DFT results

adsorbed CH2C on Al-terminated Al3Ti(110) carrying 10.7 pre-adsorbed C per nm² (1.4 nm² cell) was studied in rev-vdW-DF2 (remark: this method missed its lab check on clean surfaces; the surface itself rearranges; the layer rearranges into a lower form than its reference; the layer has a lower arrangement that the search missed; may include a further rebuilding of the surface), where its formation energy (against CH4(g) and H2(g)) equals 1.62 eV.
Within LAK on r2SCAN geometries, F-43m ZnSe containing 6.9×10²⁰ cm⁻³ of I_Se defects (3.12% of Se sites) (periodic array of neutral dopants, at the undoped r2SCAN lattice, no spin-orbit coupling) (remark: the same calculation in HSE06 missed its lab check) is found to have a calculated change in the band gap (undoped host with as many electrons in jellium) of -0.006 eV.
Within B3LYP-D4/C-PCM, the second transition state in the aqueous cleavage of the Ge-Si bond of GeH2F-SiH3 (a cluster model of SiGe) by F⁻ (3 further explicit waters, etchant at 1 mol/L, direct path with no adduct; at this point: H transfer) is found to have a Ge-Si distance (bond to the leaving group) of 4.386 Å and a magnitude of the imaginary frequency of 1007 cm-1.
gallium-doped Hf0.75Zr0.25O2, antipolar orthorhombic phase (Pbca), 12.5% of cation sites doped, 3.12% of oxygen sites vacant as compensation (stress-free, one quasi-random Hf21Zr7Ga4O62 cell) was studied in HSE06 on r2SCAN+rVV10 geometries (remark: not checked against measurements), where its calculated band gap (counting any defect levels) equals 5.47 eV.
Within r2SCAN+rVV10, an O atom (bonded to C) of intact adsorbed CO on bare non-crystalline Al2O3 (coverage 0.90 per nm²) (remark: one small patch, and a learned potential made the glass) is found to have a bond length O-C of 1.12 Å and a height above the adsorbate-free surface's top heavy atom of 2.6 Å.
Within HSE06 ΔSCF on r2SCAN+rVV10 geometries, a surface Ti atom (bonded to 5 O, and to Cl of the adsorbate; 0.6 Å below the adsorbate-free surface's top heavy atom) beside reacted SiCl4 (split into Cl3Si (on O and Ti) and Cl (on Ti)) on bare anatase TiO2(101) (coverage 0.86 per nm²) (remark: its lab check passed, but had no case like this; other products may be lower; less sure for a transition metal in a compound) is found to have a core-level Ti 2p3/2 binding-energy shift (relative to the substrate's own line) of 0.14 eV.
Within r2SCAN+rVV10, HI(ads) on bare monoclinic-phase HfO2(-111) (coverage 0.76 per nm², intact) (remark: not checked against measurements; at best metastable, as a reacted form is lower in r2SCAN+rVV10) is found to have an adsorption energy (negative if bound) of -0.56 eV.
Within r2SCAN+rVV10, rearranged clean β-Si3N4(0001) + 9.3 H(ads) per nm² (1.50 nm² cell) (remark: a rebuilt layer, which a real surface needn't reach; from a provisional projection) is found to have a mean ICOHP of the intact back bonds to Si before the modification (surface N bonded to 1 H of the added atoms) of -8.03 eV and a mean ICOHP of the intact back bonds to Si after the modification (surface N bonded to 1 H of the added atoms) of -8.35 eV.